DFT results

formula; symmetry; functional; remark; energy relative to the composition-weighted average of CdSe and CdS in their F-43m forms [meV per atom]
ordered CdSe0.25S0.75; P-43m; DFT-PBE; doubtful: it includes the strain energy of another functional's geometry; 4.645
Cd2SeS; P-4m2; DFT-r2SCAN; -; 5.624
Cd4Se3S; P-43m; PBE+D3; -; 3.899